Calculated properties

| Formula | Symmetry | Case | Functional | Remark | Result |
|---|---|---|---|---|---|
| Mn2InTaO6 | R3 | - | r²SCAN | - | lattice parameter a 5.363 Å; c-axis lattice parameter 14.22 Å |
| Sc3FeIn3Ge2 | P-62m | (10-10) surface, 12.2 Å film | HSE06 | - | work function Φ 3.3 eV |
| CaMg2Cu2 | Cmc21 | - | HSE06 | doubtful | mean density of states in a window of roughly ±0.2 eV centred on EF 0.375 states/eV per atom |
| Sr2FeNiO6 | Fm-3m | neutral Ni vacancy, 40-atom cell | HSEsol | - | total magnetic moment per cell 17.33 μ_B; maximum site-projected spin moment 3.277 μ_B |
| SrCaCo4B4 | F222 | - | r²SCAN | - | volume 12 Å3/atom |
| HgGeS | P3m1 | - | r²SCAN | - | enthalpy of formation -0.1 eV per atom |
| HfZr2S3Se3 | - | two-dimensional (2D) nanosheet | mTASK | doubtful | electron affinity 4.5 eV |
| hafnium disulfide (001) | Fd-3m | 10.2 Å thin film | GGA-PBEsol | - | ionization energy 5.9 eV |